First-principles data

Crystal; Symmetry; System; Method; Remark; Result
silver sulfide; Cmcm; +3% uniaxial strain along [100]; PBEsol; -; "energy relative to the unstrained cell 2.882 meV/atom; uniaxial stress, positive in tension 1.675 GPa"
ordered W₀.₅Mo₀.₅; Cmmm; +1.5% uniaxial strain along [001], other dimensions held; EAM (force field); -; "energy relative to the unstrained cell 5.296 meV/atom; uniaxial stress, positive in tension 7.035 GPa"
SnGeC14; P-4m2; +1% biaxial strain in the (001) plane, other dimensions held; PBE; -; "energy relative to the unstrained cell 3.386 meV/atom; mean in-plane stress, positive in tension 6.934 GPa"
Ge₂BiSbTeSe₄; Cm; -2.4% biaxial strain in the (100) plane; PBEsol; doubtful; energy relative to the unstrained cell 11.69 meV/atom
In2PAs; Cm; -0.8% biaxial strain in the (001) plane; LDA; -; "energy relative to the unstrained cell 1.392 meV/atom; mean in-plane stress, positive in tension -1.079 GPa"
WMo₂; P3̄m1; +1% biaxial strain in the (0001) plane; EAM (force field); -; "energy relative to the unstrained cell 4.740 meV/atom; mean in-plane stress, positive in tension 4.798 GPa"
zinc silicon nitride; R3m; -3% biaxial strain in the (10-10) plane; r2SCAN+rVV10; -; "energy relative to the unstrained cell 23.82 meV/atom; mean in-plane stress, positive in tension -12.66 GPa"
tetragonal BaTiO3; P4mm; -1% biaxial strain in the (001) plane; PET-OMAD-S (machine-learned potential); -; "energy relative to the unstrained cell 2.219 meV/atom; mean in-plane stress, positive in tension -2.777 GPa"
NiBrI; R3m; +1.5% biaxial strain in the (0001) plane; MACE-MPA-0+D3(BJ) (machine-learned potential); -; "energy relative to the unstrained cell 3.225 meV/atom; mean in-plane stress, positive in tension 1.277 GPa"
wurtzite aluminum arsenide; P6₃mc; -3.6% uniaxial strain along [11-20], other dimensions held; PBEsol; -; "energy relative to the unstrained cell 12.72 meV/atom; uniaxial stress, positive in tension -5.001 GPa"
cubic cesium lead bromide; -; -1% uniaxial strain along [110]; PBE; -; "energy relative to the unstrained cell 0.202 meV/atom; uniaxial stress, positive in tension -0.145 GPa"
ordered W₀.₅Mo₀.₅O₃; Cmm2; -1% uniaxial strain along [100]; MACE-MPA-0 (machine-learned potential); -; "energy relative to the unstrained cell 0.582 meV/atom; uniaxial stress, positive in tension -1.329 GPa"
Pt2Ni2GeSi3; Pm; -2% biaxial strain in the (010) plane; PET-OMat-S (machine-learned potential); -; "energy relative to the unstrained cell 6.320 meV/atom; mean in-plane stress, positive in tension -3.600 GPa"
ordered In₀.₅Ga₁.₅NAs; Pm; +2.25% biaxial strain in the (001) plane, other dimensions held; PET-MAD-S 1.6 (machine-learned potential); -; "energy relative to the unstrained cell 12.79 meV/atom; mean in-plane stress, positive in tension 4.890 GPa"
ordered BaHf₀.₂₅Zr₀.₇₅O₃; Im3̄m; +2% biaxial strain in the (001) plane; LDA; -; "energy relative to the unstrained cell 12.87 meV/atom; mean in-plane stress, positive in tension 7.163 GPa"
ordered Sn₀.₂Ge₀.₈; R3m; +1.2% biaxial strain in the (010) plane; GFN1-xTB (tight binding); -; "energy relative to the unstrained cell 2.538 meV/atom; mean in-plane stress, positive in tension 1.312 GPa"
LaNi₃; R3̄m; +1% biaxial strain in the (0001) plane, other dimensions held; CHGNet 0.3.0 (machine-learned potential); -; "energy relative to the unstrained cell 2.351 meV/atom; mean in-plane stress, positive in tension 2.389 GPa"
InAlSb2; P-4m2; +1.5% biaxial strain in the (001) plane, other dimensions held; PBEsol; -; "energy relative to the unstrained cell 4.595 meV/atom; mean in-plane stress, positive in tension 1.504 GPa"
Au₂CuInSn₄; P2/m; +0.75% uniaxial strain along [100]; MACE-MPA-0 (machine-learned potential); -; "energy relative to the unstrained cell 0.226 meV/atom; uniaxial stress, positive in tension 0.392 GPa"
ZrMoS4; P-6m2; +0.8% uniaxial strain along [0001]; PBE+D3(BJ); -; "energy relative to the unstrained cell 0.125 meV/atom; uniaxial stress, positive in tension 0.424 GPa"
MgZn₂O₃; Cm; +2.4% biaxial strain in the (100) plane; PBEsol; -; "energy relative to the unstrained cell 7.414 meV/atom; mean in-plane stress, positive in tension 4.321 GPa"
NaMgAs; P4/nmm; -1% uniaxial strain along [100]; r²SCAN; -; "energy relative to the unstrained cell 0.567 meV/atom; uniaxial stress, positive in tension -0.801 GPa"
ordered Sc₀.₇₅In₀.₂₅N; Pmmm; +1.5% shear strain between [100] and [010]; PBE; -; "energy relative to the unstrained cell 1.234 meV/atom; shear stress 2.217 GPa"
SrTiO3; P4/mbm; +1.6% biaxial strain in the (110) plane, other dimensions held; rigid-ion Morse (force field); -; "energy relative to the unstrained cell 6.886 meV/atom; mean in-plane stress, positive in tension 5.487 GPa"
ordered MoS₁.₅Se₀.₅; P2₁/m; -2.4% biaxial strain in the (001) plane; rev-vdW-DF2; -; "energy relative to the unstrained cell 18.43 meV/atom; mean in-plane stress, positive in tension -6.680 GPa"
scandium(III) selenide; Pnma; +1% biaxial strain in the (100) plane; PBE; -; "energy relative to the unstrained cell 1.518 meV/atom; mean in-plane stress, positive in tension 1.185 GPa"
silicon diselenide; Ibam; -1.5% biaxial strain in the (100) plane; LDA; -; "energy relative to the unstrained cell 2.465 meV/atom; mean in-plane stress, positive in tension -1.020 GPa"
NiAuSn8; C222; -2% biaxial strain in the (001) plane; SevenNet-l3i5 (machine-learned potential); -; "energy relative to the unstrained cell 3.609 meV/atom; mean in-plane stress, positive in tension -1.204 GPa"
PdSeS; Pca21; -2% biaxial strain in the (001) plane; rev-vdW-DF2; -; "energy relative to the unstrained cell 5.920 meV/atom; mean in-plane stress, positive in tension -2.562 GPa"
Fe3Co2Mn; P-3m1; -1% biaxial strain in the (10-10) plane; PET-OMat-S (machine-learned potential); -; "energy relative to the unstrained cell 2.716 meV/atom; mean in-plane stress, positive in tension -3.881 GPa"
δ′-NbN; P63/mmc; +3% biaxial strain in the (0001) plane, other dimensions held; PET-OMat-S (machine-learned potential); -; "energy relative to the unstrained cell 44.04 meV/atom; mean in-plane stress, positive in tension 20.19 GPa"
HfSnSe₂Te₂; -; 2D sheet, +4.8% biaxial strain in its plane; PBE; -; "energy relative to the unstrained cell 36.58 meV/atom; mean in-plane stress, positive in tension 2.444 N/m"